DFT results

compound	space group	case	functional	CBM depth below vacuum [eV]
Ca2 Mn1 O6 Ta1 (12-1)	P2₁/m, No. 11	terminated by half a plane of O, with half a plane of O and 2 O beneath, from the bulk band edges	r2SCAN+U	4.98
As4 Cd1 Ge1 In2 (110)	I-42m, No. 121	CdGeAs₂-terminated, with As beneath, from the bulk band edges	r2SCAN+rVV10	5.00